DFT-r2SCAN predicts that orthorhombic Al₃InMg₂Y₃La₃ (Imm2) has an average bond length from Mg to its 8 closest atoms of 3.288 Å.